Computed values

Task: estimate the r2SCAN result for Ge (Fd-3m) with As on 0.781% of the Ge sites (3.4×10²⁰ cm⁻³) (periodic array of neutral dopants, at the undoped r2SCAN lattice, site symmetry -43m) (remark: not checked against measurements).
Answer: interatomic distance from As averaged over its first nearest neighbors (1NN) 2.503 Å, displacement of the As atom from its ideal lattice site 0.00 Å and mean radius R1 of the replaced atom's first coordination shell in the dopant-free host 2.458 Å

Task: estimate the r2SCAN+rVV10 result for 2H-phase MoSe2 (P63/mmc) with 6.25% substitution of As for Se (dopant density 2.0×10²¹ cm⁻³) (bulk layered crystal, periodic array of neutral dopants, at the undoped r2SCAN+rVV10 lattice, site symmetry 3m) (remark: not checked against measurements).
Answer: interatomic distance from As averaged over its first nearest neighbors (1NN) 2.520 Å, displacement of the As atom from its ideal lattice site 0.05 Å and mean radius R1 of the replaced atom's first coordination shell in the dopant-free host 2.530 Å

Task: estimate the r2SCAN result for Ge (Fd-3m) with As on 1.56% of the Ge sites (6.8×10²⁰ cm⁻³) (periodic array of neutral dopants, at the undoped r2SCAN lattice, site symmetry -43m) (remark: not checked against measurements).
Answer: interatomic distance from As averaged over its first nearest neighbors (1NN) 2.505 Å, displacement of the As atom from its ideal lattice site 0.00 Å and mean radius R1 of the replaced atom's first coordination shell in the dopant-free host 2.458 Å

Task: estimate the r2SCAN result for 3C-SiC (F-43m) with As on 6.25% of the Si sites (3.0×10²¹ cm⁻³) (periodic array of neutral dopants, at the undoped r2SCAN lattice, site symmetry -43m) (remark: not checked against measurements).
Answer: interatomic distance from As averaged over its first nearest neighbors (1NN) 1.930 Å, displacement of the As atom from its ideal lattice site 0.00 Å and mean radius R1 of the replaced atom's first coordination shell in the dopant-free host 1.887 Å